Task: estimate the r2SCAN+rVV10 result for KBr₃ (space group R-3m).
Answer: density 3.65 g/cm³, energy above competing phases 55 meV/atom and cohesive energy 2.32 eV/atom

Q: What does r2SCAN+rVV10 give for GaGeSe (space group R-3m)?
A: The density is 5.09 g/cm³, the energy above competing phases is 8 meV/atom and the cohesive energy is 3.71 eV/atom.

Task: estimate the PBE result for BaCa2PtAu3 (space group Imm2).
Answer: density 9.01 g/cm³, energy above competing phases 41 meV/atom, cohesive energy 3.69 eV/atom and states at Fermi level 0.35 per eV per atom

Task: estimate the r²SCAN result for ordered Ba₀.₅Sr₀.₅Tl₃ (space group P4/mmm).
Answer: density 9.53 g/cm³, energy above competing phases 64 meV/atom, cohesive energy 2.35 eV/atom and states at Fermi level 0.65 per eV per atom